First-principles data

Calculations on a substitutional Pt impurity at the Hf site in ordered Hf$_{0.5}$Zr$_{0.5}$O$_2$ [Pc, No. 7] (polar orthorhombic phase, Hf and Zr in alternate (001) planes, charge -3, spin 1/2, about C1 symmetry, nucleus: Hf with 7 O at 1.99 to 2.29 Å, 3.21 Å from the atom with the most spin) with DD-PBE0 on HSE06 geometries (remark: hardly checked against measurements for such a metal; this charge is never the stable one; the isotropic part lacks core polarization) yield a ¹⁷⁷Hf isotropic hyperfine parameter a$_{iso}$ of -3.98 MHz and a dipolar ¹⁷⁷Hf hyperfine coupling constant T (A∥ = a$_{iso}$ + 2T) of -0.26 MHz.
With DFT (r2SCAN), we obtain for an unsupported (110) film with a thickness of 0.64 nm, made of Nb$_3$Al [Pm$\bar{3}$n, No. 223] (7-atomic-layer slab, both surfaces Nb-terminated, unrelaxed spacing of 0.92 Å to the subsurface Al layer, T = 300 K, transport along [001]) (remark: not checked against measurements) a ballistic conductance divided by width (G$_b$/W) of 3.80 G₀/nm, a ballistic conductance normalised to cross-sectional area of 0.457 ×10¹⁵ S/m², an area-normalized ballistic conductance relative to bulk of 0.474 and a σ/σ$_{bulk}$ in the constant relaxation time approximation with τ = τ$_{bulk}$ of 0.483.
With DFT (r2SCAN), we obtain for an O atom (bonded to 2 In and 2 Zn; 2.58 Å from the defect) at an O vacancy (charge +2; the missing O was bonded to 1 In, 1 Ga and 2 Zn; nearest metals Zn at 2.6 Å, In at 2.6 Å, Ga at 2.7 Å, Zn at 2.8 Å and Ga at 3.2 Å) in amorphous In-Ga-Zn oxide (In:Ga:Zn = 1:1:4) (remark: such values missed their lab check; a learned potential made the glass) an oxygen-17 quadrupolar coupling C_Q of -3.03 MHz and a quadrupole asymmetry parameter η of 0.27.
Calculations on an N atom (bonded to 2 C and Ti; one of 2 alike) of intact adsorbed Ti(NMe2)4 on bare GaN(10$\bar{1}$0) surface (areal coverage of 1.01 per square nanometer) with PBEsol ΔSCF on r2SCAN+rVV10 geometries (remark: not checked against measurements; partly dissociated, with a bond stretched by over 18%) yield a shift in nitrogen 1s binding energy from that of nitrogen bonded to 2 C and Ti in gaseous tetrakis(dimethylamino)titanium of 0.40 eV.
Calculations on the reaction O-As(OEt)2* + Sb(SiMe3)3 → O-As(OEt)(Sb(SiMe3)2)* + SiMe3(OEt) (ligand swap with a co-reactant; following O-H* + As(OEt)3 → O-As(OEt)2* + EtOH; the grafted As is bonded to one O of the surface) on OH-terminated α-cristobalite SiO$_2$(101), 4.9 single SiOH/nm² (A = 1.63 nm² per surface cell) with ωB97M-V//r2SCAN+rVV10 (remark: not checked against measurements) yield an energy barrier measured from the adsorbed state of 1.62 eV, an E$_{TS}$ − E(separated reactants) of 0.73 eV, an E$_a$,rev (from adsorbed products) of 1.95 eV and an effective energy barrier including the desorption step (largest climb from any state to any later state) of 1.62 eV.
With PBEsol on rescaled r2SCAN geometries, we obtain for an additional F atom in a-Ta$_{36}$Si$_{14}$N$_{50}$ (in one cell, at the highest saddle of the easiest endless path, with nearby atoms Si 2.05, Ta 2.23, Ta 2.23, N 2.27, Ta 2.57 Å away, without zero-point energy) (remark: not checked against measurements; a cell of the glass isn't fully settled; the settled glass's own saddles weren't calculated, which makes the barrier unsure; for H in metallic glasses such barriers are mostly above the measured ones; a learned potential made the glass) a per-atom permeation barrier relative to gaseous F$_2$ of -1.35 eV.
Calculations on a Fe interstitial in ordered In$_{0.5}$Al$_{0.5}$P [P$\bar{4}$m2, No. 115] (μ$_i$ = μ$_i$(pure element) for every species) with r2SCAN with HSE06 band edges (remark: a lower state may be missing; not checked against measurements) yield an energy of defect formation with the Fermi level at the gap centre of 2.00 eV and a ground-state defect charge for E$_F$ − E$_V$ = E$_g$/2 of 1 e.
With LAK on r2SCAN geometries, we obtain for a Ga atom (bonded to 5 O; to 4 O without the defect; 3.27 Å from the defect) at interstitial H (charge -1; as a hydroxyl; nearest metals Ga at 2.6 Å, In at 2.7 Å, Ga at 2.8 Å, Ga at 2.9 Å and Ga at 3.2 Å) in amorphous In-Ga oxide (In:Ga = 1:5) (remark: such values missed their lab check; a learned potential made the glass; metals trap two of the electrons, and in HSE06 such forms are almost never as stable as charge +1; includes a lasting rearrangement of the glass) a ⁷¹Ga quadrupolar coupling constant C_Q of -17.0 MHz.
Calculations on a 6-atom Ir cluster on CH$_3$-terminated Si(111), with one CH$_3$ per top-layer Si atom with r2SCAN+rVV10 (remark: this method missed its lab check; reactions weren't searched for, so a lower one may exist) yield an energy of the surface-bond-breaking configuration relative to the lowest-energy intact configuration of -17.63 eV.
With rev-vdW-DF2, we obtain for Rh(acac)3* → Rh(acac)2* + acac* on B-precovered Rh(211) (11.2 B/nm²) (1.78 nm² cell, acac: acetylacetonate) (remark: this method missed its lab check on clean surfaces' barriers; the surface itself rearranges; DFT didn't follow the whole path) a forward activation barrier from the adsorbed reactant of 1.33 eV.
Calculations on an O atom (bonded to 2 Ga and 1 Zn; 2.12 Å from the defect) at interstitial H (charge +1; as a hydroxyl; nearest metals Zn at 2.4 Å, Ga at 2.4 Å, Ga at 2.5 Å, Zn at 2.6 Å and Ga at 2.7 Å) in amorphous Ga-Zn oxide (Ga:Zn = 2:1) with DFT (r2SCAN) (remark: not checked against measurements; a learned potential made the glass; without the cell's charged background, about 0.2 eV higher per unit of positive charge; with the core hole its sign may differ) yield an initial-state O 1s core-level shift (CLS) from the mean O binding energy in the defect-free film of 0.17 eV and an initial-state oxygen 1s core-electron binding energy minus that of the same atom without the defect of 0.14 eV.
With hybrid DFT (HSE06), we obtain for a substitutional K impurity at the B site in c-BN (remark: not converged with the cell's size) a ZPL (e⁻ capture at q = -1) of 2.65 eV, a Franck–Condon relaxation energy on electron trapping by the -1 charge state of 0.87 eV, a ⟨ħω⟩ (e⁻ capture, initial q = -1) of 99 meV, a lower limit of the Huang-Rhys parameter for electron capture at q = -1 of 8.8, a classical activation energy for non-radiative electron capture by a centre of charge -1 of 0.91 eV and an E$_{em}$ (radiative e⁻ capture, initial charge -1) of 1.78 eV.
Calculations on a Zn atom (bonded to 4 O; 3.70 Å from the defect) at an O vacancy holding one H (charge -1; as H on metal; the missing O was bonded to 2 In, 1 Ga and 1 Zn; nearest metals In at 1.7 Å, Ga at 1.8 Å, Zn at 2.3 Å, In at 2.5 Å and Zn at 3.8 Å) in non-crystalline In–Ga–Zn oxide with [In]:[Ga]:[Zn] = 4:1:1 with HSE06 on r2SCAN geometries (remark: such values missed their lab check; a learned potential made the glass; metals trap two of the electrons, and in HSE06 such forms are almost never as stable as charge +1) yield a zinc-67 quadrupolar coupling C_Q of 20.0 MHz.
Calculations on the cleavage of the Si–N bond in the silicon nitride model cluster Si(NH$_2$)(OH)$_2$-NHSiH$_3$ by aqueous HF$_2$⁻ in the presence of NH$_4$⁺ (explicit solvation +3 H2O, 1 M etchant, components pre-bound, second alternative to the lowest path located, associative (addition first)) with PBE0-D3(BJ)/SMD//B3LYP-D4 (remark: this method missed its lab check; ωB97M-V's Si-N barriers are far below those from measured etch rates) yield a free energy of activation ΔG$_{act}$ (25 °C, max. rise from reactants or any prior minimum) of 47.0 kJ/mol.
Calculations on the N-vacancy pair ($\mathrm{N_{P}}$–$\mathrm{V_{P}}$) in 3C-GaP (0 charge state, S = 1/2, symmetry close to C1) with r2SCAN on HSE06 geometries (remark: this charge is never the stable one) yield an integrated spin density summed over all Ga sites of 0.62 electrons, an integrated spin density summed over all N sites of 0.08 electrons and an integrated spin density summed over all P sites of 0.30 electrons.
Calculations on aqueous Ge-Si scission with NH$_2$O⁻ as the etching species (GeH$_2$(OH)-SiH$_3$ cluster for SiGe) (3 extra explicit H2O, [etchant] = 1 M, associative pathway) with ωB97M-V/C-PCM//B3LYP-D4 (remark: this method missed its lab check; the change with temperature is unreliable; ωB97M-V's barriers for Ge and SiGe are far above those from measured etch rates) yield a base-10 logarithm of the per-bond Eyring rate in s⁻¹ at 80 °C and an etchant concentration of 1 mol L⁻¹ of 0.8.
With DFT (r2SCAN), we obtain for Mo impurity at the coincidence-matched Ir(111)/Ta(110) (bcc) heterointerface (most stable solute site, one solute atom every 0.77 nm², 6:5 match of surface cells, rotated 19.5°, Ta strained 0.8% and -1.3% in-plane) (remark: an idealized interface, with no sites tried inside the Ta) a distance between the molybdenum solute and its closest iridium neighbor of 2.67 Å, a Bader charge on the Mo solute atom of 1.21 e and a Voronoi polyhedral volume of the Mo solute atom of 14.1 Å³.
With DFT-PBEsol, we obtain for Si at the Σ5 (001) twist grain boundary in fcc Al (one solute atom per 0.80 nm²) (remark: only its sign in r2SCAN was checked against measurements) a Rice-Wang change in work of separation per solute atom, solute left in its as-cleaved position (negative if embrittling) of 0.03 eV.
Calculations on an In atom (bonded to 5 O and 1 H; to 5 O without the defect; 2.23 Å from the defect) at interstitial H (charge -1; as H on metal; nearest metals In at 1.8 Å, In at 2.2 Å, In at 2.5 Å, Ga at 3.0 Å and Ga at 3.2 Å) in amorphous In-Ga oxide (In:Ga = 1:1) with HSE06 on r2SCAN geometries (remark: such values missed their lab check, which had only other elements; a learned potential made the glass; usually not the lowest form at this charge) yield a ¹¹⁵In quadrupolar coupling constant C_Q of 283 MHz.
Calculations on monoclinic (P21/c) Hf0.5Zr0.5O2 with La on 6.25% of the cation sites and Cl on 3.12% of the anion sites (stress-free, one quasi-random Hf15Zr15La2O62Cl2 cell) with hybrid DFT (HSE06) yield a one third of the trace of the static dielectric tensor at fixed strain of 19.5, a lowest eigenvalue of the clamped static dielectric tensor of 16.7, a median principal value of the static relative permittivity tensor, constant strain of 20.4 and a highest principal component of the static clamped-strain permittivity of 21.2.
With r2SCAN+rVV10//rev-vdW-DF2, we obtain for Al(C$_2$H$_5$)$_3$Cl* → Al(C$_2$H$_5$)$_2$Cl* + C$_2$H$_5$* on the Al/Cu-terminated θ-CuAl$_2$(101) surface (remark: the same calculation in rev-vdW-DF2 missed its lab check; an earlier saddle may be higher; only an estimate, as no saddle converged) a forward activation barrier from the adsorbed reactant of 0.16 eV.
Calculations on an O atom (neighbours Ga at 1.87 Å (which has 5 O), Zn at 2.02 Å (4 O), Zn at 2.03 Å (5 O), In at 2.20 Å (6 O)) in non-crystalline In–Ga–Zn oxide with [In]:[Ga]:[Zn] = 3:2:1 (undefected host, quenched structure no. 1, broadening width 1 eV, energies corrected to reproduce the experimental peak in ZnO) with r2SCAN with a full core hole (remark: not checked against measurements; a learned potential made the glass) yield a X-ray absorption cross-section σ at O K-edge peak 1 of 4 of 0.92 Mb, a cross section at the 2nd of 4 maxima in the O K-edge NEXAFS of 0.98 Mb, an O K-edge absorption cross section at the 3rd of 4 peaks of 1.00 Mb and an O K-edge XAS intensity at the top of peak 4 of 4 (as a cross section) of 0.41 Mb.
With r2SCAN+rVV10, we obtain for one Ne atom on a free-standing graphene sheet with a double-vacancy defect (translocation transition state) an enlargement of the opening, measured as the mean in-plane movement of the guest's nearest neighbours away from it of 0.19 Å.
Calculations on a substitutional Mo impurity at the Si site in beta-SiC (3C polytype, charge +1, spin 1/2, about D2d symmetry, nucleus: Mo with 4 C at 1.98 Å, part of the defect and with the most spin) with hybrid DFT (HSE06) yield a spin density integrated over the atom's Voronoi cell of 0.787 electrons, a N$_s$↑ − N$_s$↓ in the atom's PAW sphere of 0.005 electrons, a p-orbital spin population in the atom's PAW sphere of -0.004 electrons and an atomic d spin population ρ$_d$ (PAW sphere) of 0.698 electrons.
With r2SCAN+rVV10//rev-vdW-DF2, we obtain for the surface reaction Si$_3$H$_8$(a) → SiH$_3$SiH$_2$(a) + SiH$_3$(a) on Si-terminated NbSi$_2$(10$\bar{1}$2) with Nb preadsorbed at 16.9 atoms nm⁻² (in-plane cell area 1.53 nm²) (remark: the same calculation in rev-vdW-DF2 missed its lab check on clean surfaces' barriers; the surface itself rearranges; the layer rearranges into a lower form than its reference; an adsorbed state may be short-lived; the layer is metastable; only an estimate, as no saddle converged; a reactant or product has no intact minimum) an E$_a$,rev (from separately adsorbed products) of 2.83 eV.
Calculations on an In atom (bonded to 6 O; 3.80 Å from the defect) at an O vacancy holding one H (charge +1; as H on metal; the missing O was bonded to 2 In and 2 Zn; nearest metals Zn at 1.9 Å, In at 2.1 Å, In at 2.2 Å, Zn at 2.7 Å and Zn at 3.4 Å) in a-In-Zn-O (cation ratio In:Zn = 1:2) with DFT (r2SCAN) (remark: such values missed their lab check, which had only other elements; a learned potential made the glass; includes a lasting rearrangement of the glass) yield a ¹¹⁵In quadrupolar coupling constant C_Q of -170 MHz and a quadrupole asymmetry parameter η of 0.81.
Calculations on an O atom (bonded to 2 In and 1 Zn; to 3 In and 1 Zn without the defect; 3.34 Å from the defect) at interstitial H (charge -1; as a hydroxyl; nearest metals Zn at 2.3 Å, Zn at 2.5 Å, In at 2.8 Å, Zn at 3.3 Å and In at 3.3 Å) in a-In-Zn-O (cation ratio In:Zn = 1:1) with LAK on r2SCAN geometries (remark: such values missed their lab check; a learned potential made the glass; it may ionize in a larger cell; metals trap two of the electrons, and in HSE06 such forms are almost never as stable as charge +1) yield an oxygen-17 quadrupolar coupling C_Q of 3.74 MHz.
Calculations on a Zr atom (bonded to 6 O at 2.08 to 2.32 Å; 2.0 Å from the defect's centre; 5.0 Å into the orthorhombic Hf0.5Zr0.5O2 from the electrode's outer plane that the polarization points towards) at an O vacancy (4.1 Å into the orthorhombic Hf0.5Zr0.5O2 from the electrode's outer plane that the polarization points towards) in a stack of Hf$_{0.5}$Zr$_{0.5}$O$_2$ (orthorhombic) between two W(001) contacts with DFT (r2SCAN) (remark: one small model of the interface) yield a Zr Bader charge (ground state) of 2.21 e.
Calculations on the reaction 2 Co(tmeda)Cl2(g) + 13 AlH3(N(CH3)3)(g) → Co2Al9(s) + 4 AlCl(g) + 13 N(CH3)3(g) + 4 C2H4(g) + 4 HCN(g) + 51/2 H2(g) (tmeda: tetramethylethylenediamine) with rev-vdW-DF2 (remark: this method missed its lab check, putting depositions too far uphill) yield a ΔE$_{el}$ for the reaction of 10.08 eV, a reaction free energy at 200 °C with each gas at 1 bar of -15.31 eV, a reaction free energy at 300 °C with each gas at 1 bar of -19.95 eV and a reaction free energy at 400 °C with each gas at 1 bar of -24.63 eV.
Calculations on a free pair of neutral lutetium and mercury atoms (ΔE = E$_{pair}$ − ΣE_atom, lowest electronic state identified) with scalar-relativistic MP2 (remark: not checked against measurements) yield an interaction energy at a separation of 2.6 Å of 0.016 eV and an interaction energy at a separation of 2.8 Å of -0.158 eV.
With r2SCAN with HSE06 band edges, we obtain for a substitutional Re impurity at the Zn site in zinc-blende ZnS (remark: spin-orbit coupling matters here, and is left out; less sure for a partly filled d or f shell; a charge may not be stable; an unsure finite-size correction; the host's gap may be too narrow) a (3+/2+) thermodynamic transition level above the valence band edge of 0.26 eV and a (3+/2+) thermodynamic transition level below the conduction band edge of 3.11 eV.
Calculations on Si on As's site in Al2SbAs [P-4m2] (an ordered alloy, with the pure elements as reservoirs) with rev-vdW-DF2 with HSE06 band edges (remark: not checked against measurements) yield an energy of defect formation with the Fermi level at the gap centre of 1.54 eV and a ground-state defect charge for E$_F$ − E$_V$ = E$_g$/2 of -1 e.